Within DFT (LDA), the (1 0 0) surface plane of Ag2SrTe2 (I4/mmm) (4.2 Å thin film) is found to have an ionization energy of 4.01 eV.

The (001) surface of NbGa (I41/amd) (4.9 Å film) was studied in DFT (LDA) (remark: doubtful: it includes the strain energy of another functional's geometry), where its surface energy γ equals 1.87 J m⁻².

The (1 0 0) surface plane of BiAg2BaAs (P4/nmm) (4.7 Å thin film) was studied in MACE-MPA-0 (machine-learned potential), where its surface energy γ equals 0.52 J m⁻².

full-Heusler HfNi2Sn (Fm-3m) was studied in PBEsol+DMFT, where its highest long-lived on-site d-electron moment in the paramagnetic (PM) phase equals 0.049 Bohr magnetons, its highest instantaneous on-site magnetic moment of the d electrons equals 0.970 Bohr magnetons and its quasiparticle mass enhancement equals 1.200.

A neutral silver monovacancy (V_Ag) (12-fold site) in Ga2Ag3Au8 (Cmmm) (26-atom simulation cell) was studied in hybrid DFT (HSE06), where its electronic DOS in a window of about ±0.4 eV centered on the Fermi energy equals 0.271 states/eV per atom.

Within hybrid DFT (HSE06), a gold-for-nickel substitution (Au_Ni) in Ni3Sn-type InNi3 (substitution level 1/18) (remark: doubtful: the cells may differ in a second way, such as a distortion that only some of them made, so their differences needn't come from the stated change) is found to have a substitution energy E_sub of -0.38 eV.

Within HISS, Co5MoTi6 (Cmmm) is found to have a calculated energy band gap of 0.00 eV.

GeTe (P2_12_12_1) was studied in hybrid DFT (HSE06), where its calculated lowest direct bandgap equals 1.157 eV.